Calculated properties

According to BLYP, neutral antisite Al on the Ga sublattice (site 1 of 2) in ordered In0.5GaAl0.5O3 in R3, rhombohedral (40-atom supercell, referenced to the pure elements) (remark: doubtful: it includes the strain energy of another functional's geometry) has a defect formation energy of -3.8 eV.
At the DFT-HSE06 level, a neutral O monovacancy (6-fold site) in Sr2ZrRuO6 in I4/m, tetragonal (calculated in a cell of 30 atoms) (remark: doubtful) shows a net spin moment of the cell of 2 μB and a largest spin moment on one atom of 2.305 μB.
According to CHGNet 0.3.0 (machine-learned potential), ScGaAlN3 in I4mm, tetragonal has a volume of 10 Å³ per atom.
At the DFT-PBE level, the (001) surface of marcasite FeTe2 in Pnnm (9.7 Å film) (remark: doubtful) shows a density of states within about 0.2 eV of the Fermi level of 0.875 states/eV per atom.
According to DFT-PBE, ordered Ta0.4Nb0.6N(100) surface in C2, monoclinic (10.3 Å thin film) has a mean distance to the nearest neighbour of 2.147 Å, a distance between the film's outermost nuclei of 9.267 Å and a shortest distance between two atoms of 1.993 Å.
At the DFT-r2SCAN level, a neutral Sb monovacancy in GST124 in R-3m, rhombohedral (calculated in a cell of 28 atoms) shows a mean outward shift of the defect site's first shell of neighbours of -0.142 Å and a largest shift of a host atom of 0.260 Å.
At the PBE+D3 level, a neutral In interstitial in zincblende indium arsenide (32-atom supercell, In-rich conditions) (remark: doubtful: it includes the strain energy of another functional's geometry) shows a defect formation energy of 2.5 eV.
At the DFT-r2SCAN level, Fe6Co5Ni(010) surface in Cmmm, orthorhombic (11.9 Å thin film) shows a surface energy of 2.6 J/m².
According to MACE-MPA-0 (machine-learned potential), KRb2AgCr2O8 in P-3m1, trigonal has an energy of mixing from K3AgCr2O8 and Rb3AgCr2O8 in the P-3m1 structure of 6.599 meV/atom.
According to rev-vdW-DF2, AlB2-type tantalum diboride(11-20) surface in P6/mmm, hexagonal (4.6 Å thin film) (remark: doubtful: it includes the strain energy of another functional's geometry) has a surface energy of 2.9 J/m².
According to DFT-r2SCAN, InAlO3 in R32 has a bulk modulus of 213 GPa.
At the DFT-PBE level, Fe8PbSbAs2 in I4mm, tetragonal (remark: doubtful: it includes the strain energy of another functional's geometry) shows an energy of formation of 0.2 eV per atom.